Task: estimate the DFT (r2SCAN) result for MoFe₄ [I4/m, tetragonal].
Answer: K0 198 GPa

Task: estimate the DFT (r2SCAN) result for Ti₂BiSb [Pbcm, orthorhombic].
Answer: principal EFG component Vzz at the Bi site 10.3 ×10²¹ V/m², bismuth electric field gradient (EFG) asymmetry parameter 0.69, unsigned quadrupole coupling constant (QCC) of Bi 105 MHz, highest nuclear quadrupole resonance frequency of bismuth 16.8 MHz, principal EFG component Vzz at the Sb site -2.09 ×10²¹ V/m² and antimony electric field gradient (EFG) asymmetry parameter 0.93

Q: What does r2SCAN+rVV10 give for C₆H₁₀Cl₂Cu₂N₂O₂ [C2/c, monoclinic]?
A: The electron effective mass along b is 2.0 m₀, the conduction-band effective mass at 15° from [101] is 6.4 m₀ and the conduction-band effective mass at 26° from [101̄] is 22 m₀.

Q: What does DFT (r2SCAN) give for Li₁₀PbSi₂O₁₀ [C2/m, monoclinic]?
A: The average Bader volume of Li is 3.0 Å3, the average Bader volume of Pb is 24.2 Å3, the average Bader volume of Si is 2.8 Å3 and the average Bader volume of O is 16.7 Å3.

Q: What does DFT (r2SCAN) give for RbK2GdTa2O8 [P-3m1]?
A: The size of the spin moment per gadolinium atom with spin-orbit interaction included is 6.83 μ_B and the total spin moment (SOC included) is 6.97 μB per formula unit.

Task: estimate the DFT (r2SCAN) result for ordered Pt₃In₀.₇₅Al₀.₂₅ [P4/mmm, tetragonal].
Answer: density of states at the Fermi level 0.76 per eV per atom

Q: What does DFT (r2SCAN) give for Sr₃Ag₂In₉ [Immm, orthorhombic]?
A: The average Bader volume of Sr is 20.6 Å3, the average Bader volume of Ag is 24.5 Å3 and the average Bader volume of In is 28.8 Å3.

Q: What does r2SCAN+rVV10 give for BeSb2 [C2/c]?
A: The hole effective mass at 5° from the normal to the bc plane is 0.20 m₀, the effective mass of holes in the b direction is 0.21 m₀ and the mh* (5° from c) is 0.28 m₀.

Task: estimate the DFT (r2SCAN) result for Ca₈PdAu₂ [Cm, monoclinic].
Answer: minimum Ca–Au interatomic distance 2.94 angstrom and minimum Ca–Pd interatomic distance 3.02 angstrom

Task: estimate the DFT (r2SCAN) result for Pd₆ZnSi [I4/mmm, tetragonal].
Answer: ε2 at 0.5 eV excluding the intraband (Drude) term 47, ε2 at 0.75 eV excluding the intraband (Drude) term 29, ε2 at 1 eV excluding the intraband (Drude) term 26, ε2 at 1.25 eV excluding the intraband (Drude) term 20, ε2 at 1.5 eV excluding the intraband (Drude) term 18 and ε2 at 2 eV excluding the intraband (Drude) term 15

Task: estimate the DFT (r2SCAN) result for Ba4Pd3 [R-3m].
Answer: worst-axis resistivity scaling figure of merit ρ0 × λ 40.7 ×10⁻¹⁶ Ω m²

Task: estimate the DFT (r2SCAN) result for NaPtAtO₆ [P312, trigonal].
Answer: minimum Pt–O interatomic distance 1.99 angstrom, minimum At–O interatomic distance 2.05 angstrom and minimum Na–O interatomic distance 2.41 angstrom